Simulation summary

Q: What does LAK on r²SCAN geometries give for GaSb:Si (F-43m, N_Si = 2.7×10²⁰ cm⁻³, 1.56% of Sb sites) (ordered neutral dopants, r2SCAN+rVV10 lattice parameters of the pristine host, spin-orbit coupling neglected) (remark: not checked against measurements)?
A: The Fermi level below the valence band edge (undoped host with as many holes in jellium) is 0.164 eV.

Task: estimate the LAK on r²SCAN geometries result for BAs:Si (F-43m, N_Si = 5.7×10²⁰ cm⁻³, 1.56% of As sites) (neutral dopants arranged periodically, fixed undoped r2SCAN cell, without spin-orbit interaction) (remark: not checked against measurements).
Answer: Fermi level below the valence band edge 0.242 eV and Fermi level below the conduction band edge 1.916 eV

Q: What does r²SCAN give for InAs (F-43m) with 6.25% of the In atoms replaced by Hg (1.1×10²¹ cm⁻³) (ordered neutral dopants, r2SCAN+rVV10 lattice parameters of the pristine host, spin-orbit coupling neglected) (remark: not checked against measurements)?
A: The Fermi level below the valence band edge is 0.256 eV and the Fermi level below the conduction band edge is 0.279 eV.

Task: estimate the TASK on r²SCAN geometries result for BAs:Be (F-43m, N_Be = 5.7×10²⁰ cm⁻³, 1.56% of B sites) (neutral dopants arranged periodically, fixed undoped r2SCAN cell, without spin-orbit interaction) (remark: not checked against measurements).
Answer: Fermi level below the valence band edge 0.278 eV and Fermi level below the conduction band edge 1.810 eV

Task: estimate the HSE06 on r²SCAN geometries result for GaSb (F-43m) with 6.25% of the Sb atoms replaced by C (1.1×10²¹ cm⁻³) (ordered neutral dopants, r2SCAN+rVV10 lattice parameters of the pristine host, spin-orbit coupling neglected) (remark: not checked against measurements).
Answer: Fermi level below the valence band edge 0.327 eV and Fermi level below the conduction band edge 0.676 eV

Task: estimate the TASK on r²SCAN geometries result for GaAlAs2:C (P-4m2, 6.25% of As sites, [C] = 1.4×10²¹ cm⁻³) (ordered alloy, neutral dopants in a periodic supercell, undoped r2SCAN lattice parameters, without SOC) (remark: not checked against measurements).
Answer: Fermi level below the valence band edge 0.268 eV and Fermi level below the conduction band edge 2.187 eV

Q: What does LAK on r²SCAN geometries give for ZnTe (F-43m) with 6.25% of the Zn atoms replaced by Na (1.1×10²¹ cm⁻³) (ordered neutral dopants, r2SCAN+rVV10 lattice parameters of the pristine host, spin-orbit coupling neglected) (remark: not checked against measurements)?
A: The Fermi level below the valence band edge (undoped host with as many holes in jellium) is 0.251 eV.

Q: What does TASK on r²SCAN geometries give for InP:Ca (F-43m, N_Ca = 3.1×10²⁰ cm⁻³, 1.56% of In sites) (ordered neutral dopants, r2SCAN+rVV10 lattice parameters of the pristine host, spin-orbit coupling neglected) (remark: not checked against measurements)?
A: The Fermi level below the valence band edge is 0.102 eV and the Fermi level below the conduction band edge is 1.932 eV.

Q: What does r²SCAN give for InP (F-43m) with Ca on 6.25% of the In sites (1.2×10²¹ cm⁻³) (periodic array of neutral dopants, at the undoped r2SCAN+rVV10 lattice, no spin-orbit coupling) (remark: not checked against measurements)?
A: The Fermi level below the valence band edge (undoped host with as many holes in jellium) is 0.271 eV.

Q: What does TASK on r²SCAN geometries give for GaAlAs2 (space group P-4m2) in which Si replaces 1.56% of the As atoms (3.4×10²⁰ cm⁻³) (ordered alloy, neutral dopants in a periodic supercell, undoped r2SCAN lattice parameters, without SOC) (remark: not checked against measurements)?
A: The Fermi level below the valence band edge (undoped host with as many holes in rigid bands) is 0.126 eV and the density of states at the Fermi level (undoped host with as many holes in rigid bands) is 4.5e+21 per eV per cm³.

Task: estimate the r²SCAN result for Si3Ge (space group P-4m2) in which Tl replaces 6.25% of the Ge atoms (7.5×10²⁰ cm⁻³) (ordered alloy, neutral dopants in a periodic supercell, undoped r2SCAN lattice parameters, without SOC) (remark: not checked against measurements).
Answer: Fermi level below the valence band edge 0.255 eV and Fermi level below the conduction band edge 0.659 eV

Q: What does LAK on r²SCAN geometries give for AlP (F-43m) with 6.25% of the Al atoms replaced by Zn (1.5×10²¹ cm⁻³) (neutral dopants arranged periodically, fixed undoped r2SCAN cell, without spin-orbit interaction) (remark: not checked against measurements)?
A: The Fermi level below the valence band edge (undoped host with as many holes in rigid bands) is 0.206 eV and the density of states at the Fermi level (undoped host with as many holes in rigid bands) is 1.1e+22 per eV per cm³.